First-principles data

Ba2TiPbO6 [P4/mmm], under an applied pressure of 10 GPa / PBE / ΔV/V_0 -6.449 %
VReSTe3 [P3m1], under an applied pressure of 1 GPa / r2SCAN+D3(BJ) / ΔV/V_0 -2.813 %
TiNbO4 [P-4m2], under an applied pressure of 6 GPa / PBEsol / ΔV/V_0 -3.186 %
Pb5STe4 [I4/mmm], under an applied pressure of 4 GPa / PBEsol / ΔV/V_0 -7.068 %
Pb2TiSnO6 [P4/mmm], at 15 GPa / PBE / ΔV/V_0 -7.612 %
NbTi2Mo3N6 [P3m1], under an applied pressure of 2.5 GPa / PBE / ΔV/V_0 -0.793 %
BaHfO2F2 [R3m], under an applied pressure of 4.5 GPa / PBE / ΔV/V_0 -3.607 %
Sr2HfTiO6 [P4/mmm], under an applied pressure of 3 GPa / PBE / ΔV/V_0 -1.740 %